We ran RPBE on a single Sn adatom on bare θ-TaN(0001), ending in Ta (unreacted with the surface) (remark: the same calculation in r2SCAN+rVV10 missed its lab check) and found that its energy gain on adsorption of an isolated atom, E(slab) + E(free atom) − E(adatom/slab) is 3.97 eV.
We ran DFT-PBEsol on a single Pt adatom on Cu(111) (unreacted with the surface) (remark: the same calculation in r2SCAN+rVV10 missed its lab check; the program warned about an electronic state) and found that its energy gain on adsorption of an isolated atom, E(slab) + E(free atom) − E(adatom/slab) is 4.92 eV.
We ran RPBE on an isolated Al adatom on the bare TiN(100) surface (non-reacted adsorption configuration) (remark: the same calculation in r2SCAN+rVV10 missed its lab check) and found that its energy gain on adsorption of an isolated atom, E(slab) + E(free atom) − E(adatom/slab) is 2.09 eV.
We ran r2SCAN+rVV10 on an isolated Sb adatom on the bare AlN(101̄0) surface (non-reacted adsorption configuration) (remark: this method missed its lab check) and found that its energy gain on adsorption of an isolated atom, E(slab) + E(free atom) − E(adatom/slab) is 2.31 eV.
When a single Al adatom on Rh(111) (unreacted with the surface) is calculated with r2SCAN+rVV10 (remark: this method missed its lab check; the slab's magnetism may be an artefact), the energy gain on adsorption of an isolated atom, E(slab) + E(free atom) − E(adatom/slab) is 4.75 eV.
We ran DFT-PBEsol on a single Co adatom on α-cristobalite SiO2(101) with 4.9 F per nm² (non-reacted adsorption configuration) (remark: the same calculation in r2SCAN+rVV10 missed its lab check) and found that its energy gain on adsorption of an isolated atom, E(slab) + E(free atom) − E(adatom/slab) is 0.16 eV.
When a single Rh adatom on bare Si0.5Ge0.5(100), with buckled dimers (p(2×2)) (adsorbate–surface reactions permitted) is calculated with rev-vdW-DF2 (remark: the same calculation in r2SCAN+rVV10 missed its lab check; an atom lies within the surface; it reacts with the surface, and a lower structure may well be missing), the energy gain on adsorption of an isolated atom, E(slab) + E(free atom) − E(adatom/slab) is 5.55 eV.
When an adsorbed Re monomer on clean α-Al₂O₃(0001) (non-reacted adsorption configuration) is calculated with r2SCAN+rVV10 (remark: this method missed its lab check), the energy gain on adsorption of an isolated atom, E(slab) + E(free atom) − E(adatom/slab) is 1.70 eV.
We ran DFT-PBEsol on an isolated Co atom on a single WS₂ layer (non-reacted adsorption configuration) (remark: the same calculation in r2SCAN+rVV10 missed its lab check) and found that its energy gain on adsorption of an isolated atom, E(slab) + E(free atom) − E(adatom/slab) is 3.17 eV.
When a single Fe adatom on Si(111), with one H on each top Si atom (including any reaction with the surface) is calculated with HSE06+D3(BJ)//r2SCAN+rVV10 (remark: the same calculation in r2SCAN+rVV10 missed its lab check; it reacts with the surface, and a lower structure may well be missing), the energy gain on adsorption of an isolated atom, E(slab) + E(free atom) − E(adatom/slab) is 1.41 eV.
We ran RPBE on a single Ru_ad on clean NiSi(010) (standard Pnma setting, b shorter than a and c) (adsorbate–surface reactions permitted) (remark: the same calculation in r2SCAN+rVV10 missed its lab check; it reacts with the surface, and a lower structure may well be missing; the thin slab distorts; the surface is metastable, as it has a lower form) and found that its energy gain on adsorption of an isolated atom, E(slab) + E(free atom) − E(adatom/slab) is 6.34 eV.
When W/W₂N(001) (single adatom, clean surface, tetragonal β-Mo₂N structure type) (non-reacted adsorption configuration) is calculated with r2SCAN+rVV10 (remark: this method missed its lab check; rests on an intact structure that is metastable against reacting with the surface; the slab's magnetism may be an artefact; the surface is metastable, as it has a lower form), the energy gain on adsorption of an isolated atom, E(slab) + E(free atom) − E(adatom/slab) is 5.80 eV.
When a Sn adatom on Ru(0001) (non-reacted adsorption configuration) is calculated with r2SCAN+rVV10 (remark: this method missed its lab check), the energy gain on adsorption of an isolated atom, E(slab) + E(free atom) − E(adatom/slab) is 4.70 eV.
We ran r2SCAN+rVV10 on an isolated Sb atom on a single MoS₂ layer (non-reacted adsorption configuration) (remark: this method missed its lab check) and found that its energy gain on adsorption of an isolated atom, E(slab) + E(free atom) − E(adatom/slab) is 0.28 eV.
When a single Al adatom on bare Ge(100), with buckled dimers (p(2×2)) (unreacted with the surface) is calculated with HSE06+D3(BJ)//r2SCAN+rVV10 (remark: the same calculation in r2SCAN+rVV10 missed its lab check), the energy gain on adsorption of an isolated atom, E(slab) + E(free atom) − E(adatom/slab) is 2.85 eV.
We ran DFT-PBEsol on a single Au adatom on bare GaN(10-10) (unreacted with the surface) (remark: the same calculation in r2SCAN+rVV10 missed its lab check) and found that its energy gain on adsorption of an isolated atom, E(slab) + E(free atom) − E(adatom/slab) is 2.11 eV.
When a Sb adatom on Mo(110) (non-reacted adsorption configuration) is calculated with DFT-PBEsol (remark: the same calculation in r2SCAN+rVV10 missed its lab check), the energy gain on adsorption of an isolated atom, E(slab) + E(free atom) − E(adatom/slab) is 5.03 eV.
We ran HSE06+D3(BJ)//r2SCAN+rVV10 on W/β-Si₃N₄(0001) (single adatom, clean surface) (non-reacted adsorption configuration) (remark: the same calculation in r2SCAN+rVV10 missed its lab check; the surface is metastable, as it has a lower form) and found that its energy gain on adsorption of an isolated atom, E(slab) + E(free atom) − E(adatom/slab) is 6.85 eV.
When a single Rh adatom on bare TiC(100) (unreacted with the surface) is calculated with RPBE (remark: the same calculation in r2SCAN+rVV10 missed its lab check), the energy gain on adsorption of an isolated atom, E(slab) + E(free atom) − E(adatom/slab) is 3.64 eV.
We ran RPBE on an isolated Au adatom on the bare TaC(100) surface (non-reacted adsorption configuration) (remark: the same calculation in r2SCAN+rVV10 missed its lab check) and found that its energy gain on adsorption of an isolated atom, E(slab) + E(free atom) − E(adatom/slab) is 2.07 eV.
When a Ti adatom on Co(0001) (non-reacted adsorption configuration) is calculated with r2SCAN+rVV10 (remark: this method missed its lab check), the energy gain on adsorption of an isolated atom, E(slab) + E(free atom) − E(adatom/slab) is 4.98 eV.
We ran rev-vdW-DF2 on a single Au adatom on bare MgO(100) (unreacted with the surface) (remark: the same calculation in r2SCAN+rVV10 missed its lab check) and found that its energy gain on adsorption of an isolated atom, E(slab) + E(free atom) − E(adatom/slab) is 1.08 eV.
When a single Co adatom on 4H-SiC(0001), with one H on each top Si atom (adsorbate–surface reactions permitted) is calculated with HSE06+D3(BJ)//r2SCAN+rVV10 (remark: the same calculation in r2SCAN+rVV10 missed its lab check; it reacts with the surface, and a lower structure may well be missing), the energy gain on adsorption of an isolated atom, E(slab) + E(free atom) − E(adatom/slab) is 1.58 eV.
When a W adatom on Pt(111) (non-reacted adsorption configuration) is calculated with RPBE (remark: the same calculation in r2SCAN+rVV10 missed its lab check), the energy gain on adsorption of an isolated atom, E(slab) + E(free atom) − E(adatom/slab) is 5.89 eV.